Simulation summary

HSE06 hybrid DFT gives Hf3 O20 Ti7 (P2/c, no. 13) a calculated smallest direct band-gap energy E_g,dir of 4.44 eV, a calculated band-gap energy (incl. SOC) of 4.42 eV, a volumetric mass density of 6.23 g/cm³ and a ΔE vs. competing phases of 28 meV/atom.
HSEsol gives Sb2 Se2 Sr1 Te8 (C222_1, no. 20) a calculated smallest direct band-gap energy E_g,dir of 1.01 eV, a calculated band-gap energy (incl. SOC) of 0.63 eV, a volumetric mass density of 5.74 g/cm³ and a ΔE vs. competing phases of 142 meV/atom.